According to LDA, a N_{i}^0 center in Mg9In2Sn intermetallic (P4/mmm, No. 123) (supercell of 24 atoms) has a density of states within about 0.4 eV of the Fermi energy of 0.380 states/eV per atom.
At the TM level, a V_{N}^0 center (site 2 of 3) in HfTi5C3N3 (P4mm, No. 99) (supercell of 48 atoms) shows a density of states within about 0.4 eV of the Fermi energy of 0.312 states/eV per atom.
According to GGA-PBEsol, an Ag_{Y}^0 center (next to 5 Ag and 3 Ga) in Y4Ag3Ga intermetallic (R-3m, No. 166) (supercell of 32 atoms) has a density of states within about 0.4 eV of the Fermi energy of 0.791 states/eV per atom.
According to BLYP, a V_{O}^0 center (site 2 of 2) in iridium aluminum oxide IrAl2O6 (P42/mnm, No. 136) (supercell of 36 atoms) has a density of states within about 0.4 eV of the Fermi energy of 0.450 states/eV per atom.
At the GGA-PBEsol level, a Lu_{Pd} center in TaPd intermetallic (P4/nmm, No. 129) (1/16 substitution) shows a density of states within about 0.4 eV of the Fermi energy of 0.712 states/eV per atom.
According to BLYP, an In_{Zr}^0 center in zirconium indium antimonide ZrInSb2 (Amm2, No. 38) (supercell of 24 atoms) has a density of states within about 0.4 eV of the Fermi energy of 0.460 states/eV per atom.
At the GGA-PBEsol level, a Ga_{Mo} center in WC-type molybdenum monocarbide (1/18 substitution) shows a density of states within about 0.4 eV of the Fermi energy of 0.303 states/eV per atom.
According to HISS, a Ru_{Pt} center in Pt2Al3 intermetallic (P-3m1, No. 164) (1/18 substitution) has a density of states within about 0.4 eV of the Fermi energy of 0.178 states/eV per atom.
According to r²SCAN, Nb3Au (P4/mmm) has a density of states within about 0.4 eV of the Fermi energy of 0.870 states/eV per atom.
According to HSE06, a Rh_{V} center (12-fold site) in vanadium selenide V5Se4 (I4/m, No. 87) (1/15 substitution) (remark: doubtful: the cell isn't fully relaxed) has a density of states within about 0.4 eV of the Fermi energy of 0.285 states/eV per atom.
At the r²SCAN+D3(BJ)-ATM level, Sr2Pt4Zn3In intermetallic (P-4m2, No. 115) shows a density of states within about 0.4 eV of the Fermi energy of 0.335 states/eV per atom.
At the GGA-PBEsol level, the tungsten molybdenum aluminum nitride WMo2AlN4 (P3m1, No. 156) shows a density of states within about 0.4 eV of the Fermi energy of 0.562 states/eV per atom.
According to r²SCAN, a neutral Zr vacancy in HfZr2Cr2N5 (C2/m) (30-atom cell) has a density of states within about 0.4 eV of the Fermi energy of 0.226 states/eV per atom, an electron spin polarization in an energy window around E_F of 5.54 %, a total spin magnetic moment of the cell of 16.54 Bohr magnetons and a maximum local spin moment of 2.748 Bohr magnetons.
At the r²SCAN level, In substituting for Mg in CaMgCu (P21/c) (1 in 8) shows a density of states within about 0.4 eV of the Fermi energy of 0.523 states/eV per atom.
At the PBEsol+SOC level, a Ge_{Ga} center in ScZn2Ga intermetallic (P4/mmm, No. 123) (25% Ge substitution) shows a density of states within about 0.4 eV of the Fermi energy of 0.464 states/eV per atom.
At the HSE06 level, a neutral Sr vacancy (14-fold site) in Ba4Sr5Ir (I4/mmm) (30-atom cell) shows a density of states within about 0.4 eV of the Fermi energy of 0.968 states/eV per atom.
According to optB86b-vdW, Pt substituting for Ru in TaRuRhNi (Pmmm) (1 in 8) has a density of states within about 0.4 eV of the Fermi energy of 0.809 states/eV per atom.
At the r²SCAN+D3(BJ)+SOC level, a V_{Se}^0 center (4-fold site) in YSnSe2O (P4/nmm, No. 129) (supercell of 30 atoms) shows a density of states within about 0.4 eV of the Fermi energy of 0.146 states/eV per atom.
According to GAM, CoAl5 (P3m1) has a density of states within about 0.4 eV of the Fermi energy of 0.488 states/eV per atom, an electron spin polarization in an energy window around E_F of -26.79 % and a maximum local spin moment of 0.947 Bohr magnetons.
At the AM05 level, Sc3CoAu2 (P4/mmm) shows a density of states within about 0.4 eV of the Fermi energy of 0.806 states/eV per atom, an electron spin polarization in an energy window around E_F of -1.05 % and a maximum local spin moment of 0.231 Bohr magnetons.
At the HSE06 level, Ga substituting for Al in TiCu2Al (Fm-3m) (1 in 8) shows a density of states within about 0.4 eV of the Fermi energy of 0.332 states/eV per atom.
According to HSE06, a V_{La}^0 center (14-fold site) in La5Ag2Sn intermetallic (I4/mcm, No. 140) (supercell of 32 atoms) has a density of states within about 0.4 eV of the Fermi energy of 0.987 states/eV per atom.
According to GGA-PBEsol, a Na_{Sr} center in strontium tantalum oxide Sr6TaO8 (Fm-3m, No. 225) (1/12 substitution) has a density of states within about 0.4 eV of the Fermi energy of 0.229 states/eV per atom.
At the GGA-PBEsol level, Ga substituting for Co (site 1 of 2) in Fe5Co3 (P4/mmm) (1 in 12) shows a density of states within about 0.4 eV of the Fermi energy of 0.735 states/eV per atom, an electron spin polarization in an energy window around E_F of -38.77 %, a total spin magnetic moment of the cell of 69.9 Bohr magnetons and a maximum local spin moment of 2.691 Bohr magnetons.
At the BEEF-vdW level, Sc2RhGa8 (Cmmm) shows a density of states within about 0.4 eV of the Fermi energy of 0.334 states/eV per atom.
According to r²SCAN+rVV10+SOC, a Pb_{In} center (next to 9 In) in CoIn8 intermetallic (P31m, No. 157) (1/24 substitution) has a density of states within about 0.4 eV of the Fermi energy of 0.438 states/eV per atom.
At the HSE06 level, CaZn3Ga intermetallic (I4mm, No. 107) shows a density of states within about 0.4 eV of the Fermi energy of 0.351 states/eV per atom.
According to r²SCAN+D3(BJ)-ATM, the barium zinc silicide Ba3Zn4Si4 (C2/m, No. 12) has a density of states within about 0.4 eV of the Fermi energy of 0.288 states/eV per atom.
According to r²SCAN+SOC, Pd2Au5Ag (Pbam) has a density of states within about 0.4 eV of the Fermi energy of 0.331 states/eV per atom.
According to MS-PBEl, TiMo3Se5Te3 (P1, No. 1) has a density of states within about 0.4 eV of the Fermi energy of 0.363 states/eV per atom.
At the GGA-PBEsol level, a N_{i}^0 center in Ta3Ni intermetallic (Pm-3n, No. 223) (supercell of 32 atoms) shows a density of states within about 0.4 eV of the Fermi energy of 0.894 states/eV per atom.
At the r²SCAN level, MgZn2-type BaMg2 shows a density of states within about 0.4 eV of the Fermi energy of 0.768 states/eV per atom.